crystal	system	functional	remark	result
P on Ti's site in amorphous Ti38B25N37	mean over sites	RPBE on r²SCAN geometries	not checked against measurements; a learned potential made the glass	substitution energy (against bulk P and bulk Ti) 3.38 eV
one nickel atom incorporated on the silicon sublattice of TiSi at 0.7 Å below the Si/Ti-terminated (210) face	axes b < c < a	BEEF-vdW on rescaled rev-vdW-DF2 geometries	the same calculation in rev-vdW-DF2 missed its lab check on pure metals	substitution energy (Ni taken from ferromagnetic solid Ni, Si returned to solid Si) 1.06 eV; segregation energy (from the like site 5.0 Å deep, negative if this site is favored) 0.15 eV
Ga_Ta in a-TaB2	mean over sites	DFT-r2SCAN	not checked against measurements; a learned potential made the glass	substitution energy (against bulk Ga and bulk Ta) 2.84 eV
one gallium atom incorporated substitutionally on the silicon sublattice of tetragonal MoSi2 at 2.3 Å below the Mo/Si-terminated (110) surface	-	BEEF-vdW on rescaled rev-vdW-DF2 geometries	the same calculation in rev-vdW-DF2 missed its lab check on pure metals	substitution energy (Ga taken from gaseous GaH3 minus 3/2 H2, Si returned to solid Si) -0.56 eV; segregation energy (from the like site 4.5 Å deep, negative if this site is favored) 0.09 eV
Sb in place of one Al atom 4.2 Å below the Al/Ru-terminated RuAl(110) surface	-	RPBE on rescaled rev-vdW-DF2 geometries	the same calculation in rev-vdW-DF2 missed its lab check on pure metals	substitution energy (Sb taken from gaseous SbH3 minus 3/2 H2, Al returned to solid Al) 0.11 eV
iridium substituting for a single silicon atom 3.1 Å beneath the nickel-terminated (100) surface of delta-Ni2Si	axes b < a < c	rev-vdW-DF2	this method missed its lab check on pure metals; the clean slab may be magnetic; a whole plane shifted sideways, so it may depend on the slab's size	substitution energy (Ir taken from solid Ir, Si returned to solid Si) 2.65 eV
substitutional In at the Si site 3.3 Å below the Ni/Si-terminated NiSi(010) surface	axes b < a < c	BEEF-vdW on rescaled rev-vdW-DF2 geometries	the same calculation in rev-vdW-DF2 missed its lab check on pure metals	substitution energy (In taken from gaseous InH3 minus 3/2 H2, Si returned to solid Si) -0.69 eV; segregation energy (from the like site 5.0 Å deep, negative if this site is favored) -0.15 eV
substitutional Nb at the Ni site 0.2 Å below the Al/Ni-terminated NiAl(110) surface	-	BEEF-vdW on rescaled rev-vdW-DF2 geometries	the same calculation in rev-vdW-DF2 missed its lab check on pure metals	substitution energy (Nb taken from solid Nb, Ni returned to ferromagnetic solid Ni) 1.70 eV; segregation energy (from the like site 4.2 Å deep, negative if this site is favored) -0.49 eV
Ir_Al defect in the first atomic plane of the Al-terminated (001) facet of θ-CuAl2	Ir relaxes off the site	rev-vdW-DF2	this method missed its lab check on pure metals; run without spin, though it may be magnetic	substitution energy (Ir taken from solid Ir, Al returned to solid Al) -0.55 eV; segregation energy (from the like site 4.7 Å deep, negative if this site is favored) 0.02 eV
In_W in a-W50Si20N30	mean over sites	PBEsol on r²SCAN geometries	not checked against measurements; a learned potential made the glass; the glass settled further at some sites	substitution energy (against bulk In and bulk W) 2.07 eV
S in place of one Co atom in the top plane of the Co/Si-terminated CoSi2(110) surface	S relaxes off the site	RPBE on rescaled rev-vdW-DF2 geometries	the same calculation in rev-vdW-DF2 missed its lab check on pure metals	substitution energy (S taken from gaseous H2S minus H2, Co returned to ferromagnetic solid Co) 0.28 eV; segregation energy (from the like site 3.8 Å deep, negative if this site is favored) -2.16 eV
Si-terminated (021) surface of C49-TiSi2 containing one Ru-on-Ti point defect at a depth of 1.0 Å	axes a < c < b	rev-vdW-DF2	this method missed its lab check on pure metals; the real surface would probably be partly covered by its own adatoms	substitution energy (Ru taken from solid Ru, Ti returned to solid Ti) 0.51 eV; segregation energy (from the like site 4.5 Å deep, negative if this site is favored) -1.28 eV